Relaxed structures from a DFT study of Cd on Ru's site at the coherent twin boundary on (111) in Ru (Fm-3m)

They can include metastable forms and reference structures, such as a clean host or a free molecule. Learned potentials proposed many of the starting structures, and made any amorphous part.

A guest at one site (CdRu191), relaxed in r2SCAN:
192
Lattice="8.0305 -4.6364 0 0 9.2729 0 0 0 34.8831" pbc="T T T"
Ru 4.014 -2.316 0.03
Ru 6.695 -2.318 0.03
Ru -0.001 0 0.033
Ru 2.677 0 0.029
Ru 5.354 0 0.033
Ru 1.338 2.318 0.029
Ru 4.016 2.318 0.029
Ru 6.689 2.318 0.03
Ru 0.001 4.634 0.03
Ru 2.677 4.637 0.033
Ru 5.352 4.634 0.03
Ru 1.34 6.957 0.03
Ru 5.354 -3.091 2.233
Ru 8.027 -3.09 2.214
Ru 4.016 -0.776 2.214
Ru 6.68 -0.766 2.21
Ru 2.677 1.545 2.22
Ru 5.357 1.546 2.214
Ru 1.336 3.866 2.214
Ru 4.018 3.866 2.214
Ru 6.705 3.871 2.21
Ru 0 6.182 2.233
Ru 2.677 6.167 2.21
Ru 1.337 8.497 2.214
Ru 5.358 -1.552 4.38
Ru 2.677 -1.54 4.406
Ru 1.345 0.777 4.389
Ru 4.008 0.777 4.389
Ru 6.7 0.773 4.38
Ru 0.005 3.088 4.406
Ru 2.677 3.083 4.389
Ru 5.349 3.088 4.406
Ru 8.027 3.084 4.38
Ru 1.335 5.416 4.38
Ru 4.019 5.416 4.38
Ru 6.684 5.409 4.38
Ru 2.677 -0.074 6.522
Ru 1.274 2.355 6.522
Ru 4.079 2.355 6.522
Ru 6.695 -2.31 6.614
Ru 0.01 0.006 6.63
Ru 5.343 0.006 6.63
Ru 8.025 -0.007 6.614
Ru 6.689 2.327 6.614
Ru 2.677 4.625 6.63
Ru 5.36 4.629 6.614
Ru 1.348 6.953 6.614
Ru 4.006 6.953 6.614
Ru 5.354 -3.091 8.762
Ru 7.991 -3.092 8.762
Ru 4.036 -0.806 8.762
Ru 6.693 -0.773 8.762
Cd 2.677 1.545 8.762
Ru 5.393 1.544 8.762
Ru 1.32 3.898 8.762
Ru 4.034 3.898 8.762
Ru 6.691 3.863 8.762
Ru 0 6.182 8.762
Ru 2.677 6.183 8.762
Ru 1.318 8.467 8.762
Ru 6.695 -2.31 10.909
Ru 0.01 0.006 10.893
Ru 5.343 0.006 10.893
Ru 8.025 -0.007 10.909
Ru 6.689 2.327 10.909
Ru 2.677 4.625 10.893
Ru 5.36 4.629 10.909
Ru 1.348 6.953 10.909
Ru 4.006 6.953 10.909
Ru 2.677 -0.074 11.001
Ru 1.274 2.355 11.001
Ru 4.079 2.355 11.001
Ru 5.358 -1.552 13.143
Ru 2.677 -1.54 13.117
Ru 1.345 0.777 13.134
Ru 4.008 0.777 13.134
Ru 6.7 0.773 13.143
Ru 0.005 3.088 13.117
Ru 2.677 3.083 13.134
Ru 5.349 3.088 13.117
Ru 8.027 3.084 13.143
Ru 1.335 5.416 13.143
Ru 4.019 5.416 13.143
Ru 6.684 5.409 13.143
Ru 5.354 -3.091 15.29
Ru 8.027 -3.09 15.309
Ru 4.016 -0.776 15.309
Ru 6.68 -0.766 15.313
Ru 2.677 1.545 15.304
Ru 5.357 1.546 15.309
Ru 1.336 3.866 15.309
Ru 4.018 3.866 15.309
Ru 6.705 3.871 15.313
Ru 0 6.182 15.29
Ru 2.677 6.167 15.313
Ru 1.337 8.497 15.309
Ru 4.014 -2.316 17.493
Ru 6.695 -2.318 17.493
Ru -0.001 0 17.49
Ru 2.677 0 17.494
Ru 5.354 0 17.49
Ru 1.338 2.318 17.494
Ru 4.016 2.318 17.494
Ru 6.689 2.318 17.493
Ru 0.001 4.634 17.493
Ru 2.677 4.637 17.49
Ru 5.352 4.634 17.493
Ru 1.34 6.957 17.493
Ru 6.692 -3.863 19.683
Ru 2.677 -1.546 19.678
Ru 5.353 -1.546 19.683
Ru 1.339 0.773 19.68
Ru 4.015 0.773 19.68
Ru 6.692 0.773 19.683
Ru -0.001 3.091 19.678
Ru 2.677 3.091 19.68
Ru 5.354 3.091 19.678
Ru 1.338 5.409 19.683
Ru 4.016 5.409 19.683
Ru 0 7.727 19.683
Ru 5.354 -3.091 21.844
Ru 1.339 -0.773 21.845
Ru 4.015 -0.773 21.845
Ru 6.692 -0.773 21.844
Ru 0 1.546 21.845
Ru 5.353 1.546 21.845
Ru 1.338 3.863 21.845
Ru 4.015 3.863 21.845
Ru 6.692 3.864 21.844
Ru 0 6.182 21.844
Ru 2.677 6.182 21.844
Ru 2.677 1.545 21.852
Ru 4.016 -2.319 24.068
Ru 6.691 -2.319 24.068
Ru 0 0 24.068
Ru 2.677 0.001 24.067
Ru 5.354 0 24.068
Ru 1.34 2.318 24.067
Ru 4.014 2.318 24.067
Ru 6.693 2.318 24.068
Ru 0 4.638 24.068
Ru 2.677 4.637 24.068
Ru 5.354 4.638 24.068
Ru 1.337 6.954 24.068
Ru 6.693 -3.864 26.203
Ru 2.677 -1.546 26.203
Ru 5.354 -1.545 26.203
Ru 1.338 0.773 26.203
Ru 4.016 0.773 26.203
Ru 6.692 0.773 26.203
Ru 0 3.091 26.203
Ru 2.677 3.091 26.203
Ru 5.354 3.091 26.203
Ru 1.339 5.409 26.203
Ru 4.015 5.409 26.203
Ru 0 7.728 26.203
Ru 4.016 -2.319 28.338
Ru 6.691 -2.319 28.338
Ru 0 0 28.339
Ru 2.677 0.001 28.339
Ru 5.354 0 28.339
Ru 1.34 2.318 28.339
Ru 4.014 2.318 28.339
Ru 6.693 2.318 28.338
Ru 0 4.638 28.338
Ru 2.677 4.637 28.339
Ru 5.354 4.638 28.338
Ru 1.337 6.954 28.338
Ru 5.354 -3.091 30.562
Ru 1.339 -0.773 30.561
Ru 4.015 -0.773 30.561
Ru 6.692 -0.773 30.562
Ru 0 1.546 30.561
Ru 2.677 1.545 30.555
Ru 5.353 1.546 30.561
Ru 1.338 3.863 30.561
Ru 4.015 3.863 30.561
Ru 6.692 3.864 30.562
Ru 0 6.182 30.562
Ru 2.677 6.182 30.562
Ru 6.692 -3.863 32.723
Ru 2.677 -1.546 32.728
Ru 5.353 -1.546 32.723
Ru 1.339 0.773 32.727
Ru 4.015 0.773 32.727
Ru 6.692 0.773 32.723
Ru -0.001 3.091 32.728
Ru 2.677 3.091 32.727
Ru 5.354 3.091 32.728
Ru 1.338 5.409 32.723
Ru 4.016 5.409 32.723
Ru 0 7.727 32.723

A guest at one site (CdRu191), relaxed in r2SCAN:
192
Lattice="8.0305 -4.6364 0 0 9.2729 0 0 0 34.8831" pbc="T T T"
Ru 4.007 -2.313 0.022
Ru 6.691 -2.315 0.024
Ru 0 0 0.03
Ru 2.68 -0.001 0.024
Ru 5.354 0 0.045
Ru 1.339 2.322 0.024
Ru 4.024 2.323 0.022
Ru 6.69 2.316 0.024
Ru 0 4.627 0.022
Ru 2.677 4.636 0.045
Ru 5.35 4.636 0.024
Ru 1.341 6.952 0.024
Ru 5.349 -3.089 2.232
Ru 1.336 -0.771 2.216
Ru 4.02 -0.769 2.216
Ru 6.687 -0.771 2.216
Ru 0 1.543 2.216
Ru 2.681 1.548 2.232
Ru 5.355 1.54 2.216
Ru 1.344 3.866 2.216
Ru 4.011 3.867 2.216
Ru 6.694 3.865 2.216
Ru 0 6.177 2.232
Ru 2.676 6.176 2.216
Ru 6.644 -3.836 4.314
Ru 1.386 0.8 4.314
Ru 0 7.672 4.314
Ru 5.354 -1.558 4.391
Ru 2.656 -1.534 4.415
Ru 4.005 0.779 4.391
Ru 6.703 0.779 4.391
Ru 0 3.067 4.415
Ru 2.677 3.079 4.391
Ru 5.374 3.103 4.415
Ru 1.328 5.415 4.391
Ru 4.026 5.415 4.391
Cd 0 0 6.545
Ru 4.014 -2.318 6.633
Ru 6.658 -2.239 6.619
Ru 2.763 -0.01 6.619
Ru 5.354 0 6.637
Ru 6.641 2.249 6.619
Ru 4.016 2.319 6.633
Ru 1.373 2.398 6.619
Ru 0 4.635 6.633
Ru 2.677 4.636 6.637
Ru 5.268 4.627 6.619
Ru 1.39 6.885 6.619
Ru 5.364 -3.097 8.76
Ru 1.344 -0.776 8.819
Ru 4.017 -0.774 8.776
Ru 6.693 -0.771 8.776
Ru 2.666 1.539 8.76
Ru 5.352 1.545 8.776
Ru 0 1.552 8.819
Ru 1.338 3.866 8.776
Ru 4.014 3.862 8.776
Ru 6.686 3.86 8.819
Ru 0 6.194 8.76
Ru 2.679 6.181 8.776
Ru 4.017 -2.319 10.901
Ru 6.703 -2.305 10.921
Ru 0 0 10.922
Ru 2.683 -0.017 10.921
Ru 5.354 0 10.91
Ru 1.327 2.332 10.921
Ru 4.013 2.317 10.901
Ru 6.675 2.321 10.921
Ru 0 4.639 10.901
Ru 2.677 4.636 10.91
Ru 5.347 4.62 10.921
Ru 1.356 6.958 10.921
Ru 6.685 -3.86 13.142
Ru 2.673 -1.543 13.13
Ru 5.353 -1.549 13.138
Ru 1.345 0.777 13.142
Ru 4.012 0.775 13.138
Ru 6.695 0.774 13.138
Ru 0 3.087 13.13
Ru 2.677 3.087 13.138
Ru 5.357 3.093 13.13
Ru 1.335 5.411 13.138
Ru 4.018 5.411 13.138
Ru 0 7.719 13.142
Ru 5.352 -3.09 15.302
Ru 1.338 -0.773 15.3
Ru 4.014 -0.771 15.304
Ru 6.691 -0.774 15.304
Ru 0 1.545 15.3
Ru 2.679 1.546 15.302
Ru 5.355 1.546 15.304
Ru 1.339 3.862 15.304
Ru 4.016 3.865 15.304
Ru 6.692 3.864 15.3
Ru 0 6.18 15.302
Ru 2.675 6.182 15.304
Ru 4.016 -2.318 17.49
Ru 6.691 -2.318 17.489
Ru 0 0 17.489
Ru 2.678 0 17.489
Ru 5.354 0 17.489
Ru 1.339 2.319 17.489
Ru 4.015 2.318 17.49
Ru 6.692 2.317 17.489
Ru 0 4.637 17.49
Ru 2.677 4.636 17.489
Ru 5.353 4.637 17.489
Ru 1.338 6.954 17.489
Ru 6.693 -3.864 19.679
Ru 2.676 -1.545 19.679
Ru 5.354 -1.546 19.679
Ru 1.338 0.772 19.679
Ru 4.015 0.773 19.679
Ru 6.692 0.773 19.679
Ru 0 3.09 19.679
Ru 2.677 3.091 19.679
Ru 5.355 3.091 19.679
Ru 1.338 5.41 19.679
Ru 4.016 5.409 19.679
Ru 0 7.728 19.679
Ru 5.354 -3.091 21.842
Ru 1.339 -0.773 21.842
Ru 4.015 -0.773 21.842
Ru 6.692 -0.773 21.842
Ru 0 1.547 21.842
Ru 2.676 1.545 21.842
Ru 5.354 1.545 21.842
Ru 1.338 3.864 21.842
Ru 4.015 3.864 21.842
Ru 6.691 3.863 21.842
Ru 0 6.182 21.842
Ru 2.677 6.182 21.842
Ru 4.016 -2.319 24.066
Ru 6.692 -2.319 24.065
Ru 0 0 24.065
Ru 2.676 0.001 24.065
Ru 5.354 0 24.065
Ru 1.339 2.318 24.065
Ru 4.015 2.318 24.066
Ru 6.693 2.318 24.065
Ru 0 4.637 24.066
Ru 2.677 4.636 24.065
Ru 5.354 4.637 24.065
Ru 1.338 6.955 24.065
Ru 6.692 -3.864 26.201
Ru 2.677 -1.545 26.201
Ru 5.354 -1.545 26.201
Ru 1.338 0.773 26.201
Ru 4.016 0.773 26.201
Ru 6.692 0.772 26.201
Ru 0 3.091 26.201
Ru 2.677 3.091 26.201
Ru 5.354 3.091 26.201
Ru 1.339 5.409 26.201
Ru 4.015 5.409 26.201
Ru 0 7.727 26.201
Ru 4.016 -2.318 28.336
Ru 6.692 -2.319 28.335
Ru 0 0 28.334
Ru 2.677 0 28.335
Ru 5.354 0 28.336
Ru 1.338 2.318 28.335
Ru 4.015 2.318 28.336
Ru 6.692 2.318 28.335
Ru 0 4.637 28.336
Ru 2.677 4.636 28.336
Ru 5.354 4.637 28.335
Ru 1.338 6.955 28.335
Ru 5.352 -3.09 30.562
Ru 1.338 -0.773 30.559
Ru 4.016 -0.772 30.559
Ru 6.691 -0.773 30.559
Ru 0 1.545 30.559
Ru 2.678 1.546 30.562
Ru 5.354 1.545 30.559
Ru 1.339 3.864 30.559
Ru 4.015 3.865 30.559
Ru 6.692 3.864 30.559
Ru 0 6.18 30.562
Ru 2.676 6.181 30.559
Ru 6.691 -3.863 32.722
Ru 2.675 -1.545 32.726
Ru 5.354 -1.548 32.722
Ru 1.339 0.773 32.722
Ru 4.013 0.774 32.722
Ru 6.694 0.774 32.722
Ru 0 3.089 32.726
Ru 2.676 3.089 32.722
Ru 5.355 3.092 32.726
Ru 1.337 5.411 32.722
Ru 4.017 5.41 32.722
Ru 0 7.726 32.722

A guest at one site (CdRu191), relaxed in r2SCAN:
192
Lattice="8.0305 -4.6364 0 0 9.2729 0 0 0 34.8831" pbc="T T T"
Ru 6.693 -2.319 0.046
Ru 0.004 0.003 0.029
Ru 2.672 0.003 0.029
Ru 5.362 0.002 0.024
Ru 8.024 0.007 0.024
Ru 1.338 2.313 0.029
Ru 4.014 2.318 0.046
Ru 6.689 2.31 0.024
Ru 2.683 4.643 0.024
Ru 5.345 4.638 0.024
Ru 4.018 6.946 0.024
Ru 1.338 6.956 0.046
Ru 7.984 -3.064 2.149
Ru 2.724 1.573 2.149
Ru 1.338 8.446 2.149
Ru 5.362 -3.082 2.221
Ru 6.688 -0.784 2.221
Ru 5.345 1.555 2.221
Ru 4.019 3.852 2.221
Ru 0.012 6.185 2.221
Ru 2.665 6.185 2.221
Ru 3.991 -0.759 2.252
Ru 1.338 3.836 2.252
Ru 6.716 3.877 2.252
Ru 5.353 -1.545 4.396
Ru 7.986 -1.472 4.402
Cd 1.338 0.773 4.421
Ru 4.101 0.775 4.402
Ru 6.692 0.773 4.389
Ru 7.99 3.016 4.402
Ru 5.354 3.091 4.396
Ru 2.722 3.164 4.402
Ru 1.338 5.409 4.396
Ru 4.015 5.409 4.389
Ru 6.606 5.412 4.402
Ru 2.718 7.652 4.402
Ru 4.014 -2.298 6.635
Ru 6.713 -2.33 6.617
Ru 5.335 -0.009 6.635
Ru 3.994 2.306 6.617
Ru 6.693 2.339 6.635
Ru 0.017 4.625 6.635
Ru 2.66 4.625 6.635
Ru 5.372 4.627 6.635
Ru 1.338 6.979 6.617
Ru 2.728 -0.029 6.696
Ru 1.338 2.377 6.696
Ru 7.98 4.607 6.696
Ru 5.354 -3.09 8.773
Ru 8.027 -3.089 8.776
Ru 4.022 -0.776 8.77
Ru 6.692 -0.774 8.773
Ru 2.681 1.548 8.776
Ru 5.353 1.546 8.773
Ru 1.338 3.871 8.77
Ru 4.016 3.863 8.773
Ru 6.686 3.86 8.77
Ru 0.001 6.182 8.773
Ru 2.676 6.182 8.773
Ru 1.338 8.496 8.776
Ru 6.693 -2.319 10.901
Ru 0.004 0.002 10.919
Ru 2.673 0.002 10.919
Ru 5.356 0.007 10.911
Ru 8.023 -0.001 10.911
Ru 1.338 2.314 10.919
Ru 4.014 2.318 10.901
Ru 6.697 2.313 10.911
Ru 2.684 4.635 10.911
Ru 5.351 4.643 10.911
Ru 4.011 6.949 10.911
Ru 1.338 6.956 10.901
Ru 2.68 -1.545 13.134
Ru 5.351 -1.544 13.136
Ru 1.338 0.773 13.13
Ru 4.016 0.77 13.134
Ru 6.692 0.773 13.133
Ru 0.002 3.093 13.134
Ru 2.675 3.093 13.134
Ru 5.356 3.093 13.136
Ru 8.028 3.092 13.134
Ru 1.338 5.406 13.136
Ru 4.015 5.409 13.133
Ru 6.691 5.406 13.134
Ru 5.355 -3.091 15.298
Ru 8.029 -3.09 15.299
Ru 4.015 -0.773 15.294
Ru 6.692 -0.774 15.298
Ru 2.678 1.546 15.299
Ru 5.353 1.546 15.298
Ru 1.338 3.864 15.294
Ru 4.015 3.863 15.298
Ru 6.692 3.864 15.294
Ru 0.001 6.182 15.298
Ru 2.676 6.182 15.298
Ru 1.338 8.498 15.299
Ru 4.015 -2.319 17.487
Ru 6.692 -2.318 17.486
Ru 0.001 0 17.487
Ru 2.676 0 17.487
Ru 5.354 0 17.487
Ru 1.338 2.318 17.487
Ru 4.015 2.318 17.486
Ru 6.692 2.318 17.487
Ru 0 4.636 17.487
Ru 2.677 4.636 17.487
Ru 5.354 4.637 17.487
Ru 1.338 6.955 17.486
Ru 6.692 -3.864 19.675
Ru 2.677 -1.546 19.675
Ru 5.354 -1.545 19.676
Ru 1.338 0.773 19.675
Ru 4.016 0.772 19.675
Ru 6.692 0.773 19.675
Ru 0 3.092 19.675
Ru 2.677 3.092 19.675
Ru 5.354 3.091 19.676
Ru 1.338 5.409 19.676
Ru 4.015 5.409 19.675
Ru 0 7.727 19.675
Ru 5.354 -3.091 21.839
Ru 1.338 -0.772 21.839
Ru 4.016 -0.773 21.839
Ru 6.692 -0.773 21.839
Ru 0 1.545 21.839
Ru 2.677 1.545 21.839
Ru 5.353 1.546 21.839
Ru 1.338 3.864 21.839
Ru 4.015 3.863 21.839
Ru 6.692 3.864 21.839
Ru 0 6.182 21.839
Ru 2.677 6.182 21.839
Ru 4.015 -2.318 24.063
Ru 6.692 -2.318 24.063
Ru 0 0 24.062
Ru 2.677 0 24.062
Ru 5.353 0 24.063
Ru 1.338 2.319 24.062
Ru 4.016 2.319 24.063
Ru 6.692 2.318 24.063
Ru 0 4.636 24.063
Ru 2.677 4.636 24.063
Ru 5.354 4.637 24.063
Ru 1.338 6.954 24.063
Ru 6.692 -3.863 26.198
Ru 2.677 -1.546 26.198
Ru 5.354 -1.546 26.199
Ru 1.338 0.773 26.196
Ru 4.015 0.773 26.198
Ru 6.692 0.773 26.198
Ru 0 3.091 26.198
Ru 2.677 3.091 26.198
Ru 5.353 3.091 26.199
Ru 1.338 5.41 26.199
Ru 4.015 5.409 26.198
Ru 0 7.727 26.198
Ru 4.015 -2.319 28.333
Ru 6.69 -2.317 28.337
Ru 0 0 28.334
Ru 2.677 0 28.334
Ru 5.354 0.001 28.333
Ru 1.338 2.319 28.334
Ru 4.017 2.319 28.337
Ru 6.692 2.318 28.333
Ru -0.001 4.636 28.333
Ru 2.678 4.636 28.333
Ru 5.353 4.637 28.333
Ru 1.338 6.953 28.337
Ru 5.356 -3.09 30.556
Ru 1.338 -0.773 30.555
Ru 4.014 -0.772 30.561
Ru 6.692 -0.775 30.556
Ru 0 1.546 30.555
Ru 2.677 1.546 30.555
Ru 5.352 1.546 30.556
Ru 1.338 3.862 30.561
Ru 4.015 3.862 30.556
Ru 6.693 3.864 30.561
Ru 0.002 6.183 30.556
Ru 2.675 6.183 30.556
Ru 2.679 -1.547 32.717
Ru 5.344 -1.54 32.715
Ru 1.338 0.773 32.721
Ru 4.018 0.772 32.717
Ru 6.692 0.773 32.739
Ru 0 3.094 32.717
Ru 2.677 3.094 32.717
Ru 5.363 3.096 32.715
Ru 8.028 3.089 32.717
Ru 1.338 5.398 32.715
Ru 4.015 5.409 32.739
Ru 6.69 5.408 32.717

A guest at one site (CdRu191), relaxed in r2SCAN:
192
Lattice="8.0305 -4.6364 0 0 9.2729 0 0 0 34.8831" pbc="T T T"
Ru 4.005 -2.312 0.031
Ru 6.703 -2.312 0.031
Ru 6.681 2.325 0.031
Ru 0 4.624 0.031
Ru 5.354 4.624 0.031
Ru 1.349 6.961 0.031
Ru 0.02 0.011 0.052
Ru 5.334 0.011 0.052
Ru 2.677 4.614 0.052
Ru 5.354 -3.091 2.231
Ru 7.947 -3.091 2.231
Ru 4.057 -0.845 2.231
Ru 6.692 -0.773 2.234
Cd 2.677 1.545 2.225
Ru 5.437 1.545 2.231
Ru 1.297 3.936 2.231
Ru 4.057 3.936 2.231
Ru 6.692 3.864 2.234
Ru 0 6.182 2.231
Ru 2.677 6.182 2.234
Ru 1.296 8.428 2.231
Ru 2.677 -1.522 4.379
Ru 5.356 -1.532 4.409
Ru 6.682 0.764 4.409
Ru 0.021 3.079 4.379
Ru 5.333 3.079 4.379
Ru 8.028 3.104 4.409
Ru 1.351 5.405 4.409
Ru 4.002 5.405 4.409
Ru 6.703 5.4 4.409
Ru 1.291 0.745 4.487
Ru 4.063 0.745 4.487
Ru 2.677 3.146 4.487
Ru 6.681 -2.323 6.64
Ru 0.003 0.002 6.616
Ru 2.677 0.008 6.636
Ru 5.351 0.002 6.616
Ru 8.029 0.012 6.64
Ru 1.346 2.314 6.636
Ru 4.008 2.314 6.636
Ru 6.703 2.314 6.64
Ru 2.677 4.633 6.616
Ru 5.355 4.649 6.64
Ru 1.329 6.947 6.64
Ru 4.025 6.947 6.64
Ru 5.354 -3.091 8.762
Ru 8.028 -3.093 8.776
Ru 4.018 -0.774 8.776
Ru 6.696 -0.775 8.777
Ru 2.677 1.545 8.775
Ru 5.356 1.544 8.776
Ru 1.339 3.866 8.776
Ru 4.015 3.866 8.776
Ru 6.688 3.861 8.777
Ru 0 6.182 8.762
Ru 2.677 6.187 8.777
Ru 1.336 8.499 8.776
Ru 4.013 -2.315 10.913
Ru 6.696 -2.318 10.913
Ru 2.677 -0.004 10.909
Ru 5.356 -0.001 10.903
Ru 1.335 2.32 10.909
Ru 4.018 2.32 10.909
Ru 6.688 2.319 10.913
Ru 0.002 4.633 10.913
Ru 2.677 4.639 10.903
Ru 5.352 4.633 10.913
Ru 8.028 4.635 10.903
Ru 1.341 6.958 10.913
Ru 6.691 -3.862 13.133
Ru 2.677 -1.545 13.129
Ru 5.353 -1.547 13.133
Ru 1.34 0.774 13.132
Ru 4.014 0.774 13.132
Ru 6.694 0.774 13.133
Ru 0 3.091 13.129
Ru 2.677 3.089 13.132
Ru 5.353 3.091 13.129
Ru 1.337 5.41 13.133
Ru 4.017 5.41 13.133
Ru 0 7.725 13.133
Ru 5.354 -3.091 15.295
Ru 1.338 -0.772 15.297
Ru 4.016 -0.772 15.297
Ru 6.692 -0.773 15.298
Ru 0 1.544 15.297
Ru 2.677 1.545 15.293
Ru 5.354 1.544 15.297
Ru 1.339 3.864 15.297
Ru 4.014 3.864 15.297
Ru 6.693 3.864 15.298
Ru 0 6.182 15.295
Ru 2.677 6.181 15.298
Ru 4.015 -2.318 17.485
Ru 6.692 -2.318 17.485
Ru 0 0 17.484
Ru 2.677 0 17.485
Ru 5.354 0 17.484
Ru 1.339 2.318 17.485
Ru 4.015 2.318 17.485
Ru 6.692 2.318 17.485
Ru 0 4.636 17.485
Ru 2.677 4.637 17.484
Ru 5.354 4.636 17.485
Ru 1.338 6.955 17.485
Ru 6.692 -3.864 19.673
Ru 2.677 -1.546 19.674
Ru 5.354 -1.545 19.673
Ru 1.338 0.773 19.674
Ru 4.015 0.773 19.674
Ru 6.692 0.773 19.673
Ru 0 3.091 19.674
Ru 2.677 3.091 19.674
Ru 5.354 3.091 19.674
Ru 1.339 5.409 19.673
Ru 4.015 5.409 19.673
Ru 0 7.728 19.673
Ru 5.354 -3.091 21.838
Ru 1.339 -0.773 21.837
Ru 4.015 -0.773 21.837
Ru 6.692 -0.773 21.837
Ru 0 1.546 21.837
Ru 2.677 1.545 21.839
Ru 5.354 1.546 21.837
Ru 1.338 3.863 21.837
Ru 4.016 3.863 21.837
Ru 6.692 3.864 21.837
Ru 0 6.182 21.838
Ru 2.677 6.182 21.837
Ru 4.016 -2.319 24.06
Ru 6.691 -2.319 24.06
Ru 0.001 0 24.061
Ru 2.677 0.001 24.06
Ru 5.353 0 24.061
Ru 1.339 2.318 24.06
Ru 4.014 2.318 24.06
Ru 6.693 2.318 24.06
Ru 0 4.637 24.06
Ru 2.677 4.636 24.061
Ru 5.354 4.637 24.06
Ru 1.338 6.954 24.06
Ru 6.693 -3.864 26.196
Ru 2.677 -1.546 26.198
Ru 5.353 -1.545 26.196
Ru 1.339 0.773 26.197
Ru 4.015 0.773 26.197
Ru 6.692 0.773 26.196
Ru 0 3.091 26.198
Ru 2.677 3.091 26.197
Ru 5.354 3.091 26.198
Ru 1.339 5.409 26.196
Ru 4.015 5.409 26.196
Ru 0 7.728 26.196
Ru 4.013 -2.316 28.331
Ru 6.695 -2.317 28.331
Ru 0 0 28.336
Ru 2.677 -0.002 28.331
Ru 5.353 0 28.336
Ru 1.336 2.319 28.331
Ru 4.017 2.319 28.331
Ru 6.689 2.319 28.331
Ru 0.001 4.633 28.331
Ru 2.677 4.636 28.336
Ru 5.353 4.633 28.331
Ru 1.341 6.957 28.331
Ru 8.028 -3.091 30.55
Ru 4.017 -0.775 30.55
Ru 6.683 -0.768 30.549
Ru 5.356 1.545 30.55
Ru 1.337 3.866 30.55
Ru 4.016 3.866 30.55
Ru 6.701 3.869 30.549
Ru 2.677 6.172 30.549
Ru 1.337 8.498 30.55
Ru 5.354 -3.091 30.57
Ru 2.677 1.545 30.554
Ru 0 6.182 30.57
Ru 5.355 -1.553 32.718
Ru 2.677 -1.543 32.737
Ru 1.343 0.775 32.72
Ru 4.011 0.775 32.72
Ru 6.699 0.775 32.718
Ru 0.002 3.09 32.737
Ru 2.677 3.086 32.72
Ru 5.352 3.09 32.737
Ru 8.029 3.084 32.718
Ru 1.333 5.414 32.718
Ru 4.021 5.414 32.718
Ru 6.685 5.412 32.718
Ru 2.677 -0.054 34.844
Ru 1.291 2.345 34.844
Ru 4.062 2.345 34.844
